Calculated properties

Within r2SCAN+rVV10, a single Co adatom on Bi-substituted Al(111) (Bi in 1/4 of the top layer) (remark: the adatom is metastable, as it's lower once it enters or rearranges the surface; the adatom is partly embedded, or the surface buckles under it; the added element's arrangement is assumed) is found to have an energy change on exchange with a surface atom of -0.657 eV.

a single W adatom on Au-substituted Ru(0001) (Au in 1/4 of the top layer) was studied in r2SCAN+rVV10 (remark: the slab's magnetism may be an artefact; the added element's arrangement is assumed), where its energy change on exchange with a surface atom equals -1.391 eV.

a single W adatom on Ta(110) with Mg in a quarter of its top layer was studied in r2SCAN+rVV10 (remark: the adatom is metastable, as it's lower once it enters or rearranges the surface; the added element's arrangement is assumed), where its energy change on exchange with a surface atom equals -2.584 eV.